Calculations on interstitial Au in NbC in Fm-3m with r²SCAN (remark: not checked against measurements; it pushes an atom of C off its site) yield a solution energy (against bulk Au) of 8.62 eV.
Calculations on interstitial Co in Mo3Si in Pm-3n with optB86b-vdW on r2SCAN geometries (remark: not checked against measurements) yield a solution energy (against bulk Co) of 4.27 eV.
Calculations on Ag in an interstitial position (Ag_i) in ZrC in Fm-3m, No. 225 with optB86b-vdW on r2SCAN geometries (remark: not checked against measurements; it pushes an atom of C off its site) yield a solution energy (against bulk Ag) of 7.13 eV.